{"formula": "gaseous Y(NH2)(OEt)2", "case": "name: amidodiethoxoyttrium", "xc": "ωB97M-V//ωB97X-D3(BJ)", "Y 5s character of the excess-electron orbital in the relaxed anion [%]": 44, "Y 4d character of the excess-electron orbital in the relaxed anion [%]": 16, "excess-electron orbital weight outside the occupied free-atom shells (relaxed anion) [%]": 37, "r_rms (added-electron orbital, anion at its optimized geometry) [Å]": 3.0}